GGA-PBEsol gives the band of the umbrella of CH3 bonded to three Ru (one mode per cell) at the reacting site after the step SiMe3* → SiMe2* + Me* (earlier: SiMe3(NMe2) dissociates at its bond to NMe2) on Ru(0001) (clean) (1.0 nm² cell) (remark: such values missed their lab check in r2SCAN+rVV10; the product may have lower forms) a harmonic wavenumber of 1128 cm-1.
rev-vdW-DF2 gives the band of the antisymmetric deformation of CH3 bonded to C (mixed with the umbrella of CH3 bonded to C; the lower in wavenumber of 2 such; one mode per cell) at the reacting site before the step Et* + H* → C2H6 (earlier: C2H6 dissociates at a bond to H) on Rh(111) (clean) (1.0 nm² cell) (remark: such values missed their lab check in r2SCAN+rVV10) a harmonic wavenumber of 1341 cm-1.
rev-vdW-DF2 predicts that the band of the torsion of OH bonded to Zr (one mode per cell) at the reacting site after the step Zr-O-H* + Hf(NMe2)4 → Zr-O-Hf(NMe2)3* + HNMe2 (earlier: ZrCl4 binds at O-H and loses Cl as HCl, then H2O replaces the grafted group's Cl with OH, releasing HCl (three times)) on hydroxylated (101) face of α-cristobalite SiO2 with 4.9 OH nm⁻² present as single silanols (1.6 nm² cell) (remark: such values missed their lab check in r2SCAN+rVV10; the product may have lower forms; less sure, as it couples to atoms that were held) has a harmonic wavenumber of 338 cm-1.
GGA-PBEsol predicts that the band of the antisymmetric N-C stretch of CH2 bonded to C and N (mixed with the rock of CH3 bonded to C; one mode per cell) at the reacting site before the step O-H* + O-SiH2(NEt2)* → (O)2SiH2* + HNEt2 (earlier: SiH2(NEt2)2 binds at O-H and loses NEt2 as HNEt2) on amorphous InGaZnO4 surface model (OH coverage = 6.9 nm⁻²) (1.2 nm² cell) (remark: such values missed their lab check in r2SCAN+rVV10; one small patch, and a learned potential made the glass) has a harmonic wavenumber of 1165 cm-1.
GGA-PBEsol predicts that the band of the bend of CH bonded to two C and Ru (the 6th highest in wavenumber of 6 such; 3 modes per cell) at the reacting site after the step RuCp2 → Ru(C5H5)* + C5H5* on Al(111) (clean) (1.1 nm² cell) (remark: such values missed their lab check in r2SCAN+rVV10; the product may have lower forms) has a harmonic wavenumber (intensity-weighted mean) of 766 cm-1.
GGA-PBEsol gives the band of the O-H stretch of hydrogen-bonded OH bonded to two Al (one mode per cell) at the reacting site before the step Ru(dmbd)(CO)3 → Ru(dmbd)(CO)2* + CO (dmbd = 2,3-dimethylbutadiene) on hydroxylated α-Al2O3(0001) with a bridging OH density of 15.3 nm⁻² (1.4 nm² cell) (remark: such values missed their lab check in r2SCAN+rVV10) a harmonic wavenumber of 3403 cm-1.
r2SCAN+rVV10 predicts that the band of the skeletal bend at C bonded to three C and Ru (the higher in wavenumber of 2 such; 2 modes per cell) at the reacting site after the step Si-H* + Ru(EtCp)(dmpd) → Si-Ru(EtCp)* + Hdmpd (dmpd = 2,4-dimethylpentadienyl) on Si(100)-(2×1), with one H on each dimer atom (1.2 nm² cell) (remark: the product may have lower forms) has a harmonic wavenumber (intensity-weighted mean) of 625 cm-1 and a harmonic wavenumber with D in place of H of 553 cm-1.
HSE06 at r2SCAN's lattice predicts that Be on Ga's site next to Sc on Ga's site in wurtzite GaN (P63mc) (charge 0, Cs symmetry, local vibrational mode: the 3rd highest of 5, in a phonon gap) (remark: its lab check passed, but had no case like this) has a harmonic wavenumber of 459 cm-1.